rhombohedral Ta7V6 (R-3m, No. 166) | r2SCAN | bulk modulus B: 208 GPa
monoclinic Bi2InO4F (P2/m, No. 10) | r2SCAN | crystal density: 8.59 g/cc | E_compound − E_competing phases: 46 meV per atom | atomisation energy per atom: 4.06 eV atom⁻¹
cubic calcium metasilicate perovskite (Pm-3m, No. 221) | r2SCAN | depth of the hole polaron level: 1.28 eV | STH binding energy: 0.21 eV | depth of the self-trapped hole level on O: 1.28 eV
MnPd3 (P4/mmm), neutral Mn vacancy, Mn-rich | r2SCAN | formation enthalpy: 2.52 eV
monoclinic YTa3N6 (P2_1/m, No. 11), Fe_{i} | r²SCAN, against HSE06's band edges | defect donor level below the conduction band edge: 0.35 eV | deepest defect transition level, from the nearer of the VBM and CBM: 0.53 eV
orthorhombic Er3GaS6 (Pnnm, No. 58), (100)-oriented surface | r2SCAN | specific surface energy: 0.76 J/m²
orthorhombic NaTi2O4 (Pnma, No. 62), V_{O} (q = 0) | r2SCAN | change in total cell magnetization due to one vacancy: 0.00 μB
tetragonal Ca47MoSn16O16 (I4/mmm, No. 139) | r2SCAN | average volume per atom: 22.2 Å^3/atom
cubic InAl3P4 (P-43m, No. 215) | r2SCAN | modulus of rigidity (G): 46 GPa | tensile modulus: 117 GPa
tetragonal CuZn2InS4 (I-4, No. 82) | r2SCAN | average volume per atom: 20.3 Å^3/atom
tetragonal Sc2PdIn (P4/mmm, No. 123), (001)-oriented surface | r2SCAN | specific surface energy: 1.44 J/m²
orthorhombic MgIrO4 (Cmmm, No. 65) | PBE0 | maximum local moment m_max: 0.41 μB | saturation magnetization: 0.18 T | energy of the lowest non-ferromagnetic order relative to the ferromagnetic state: 161 meV per magnetic atom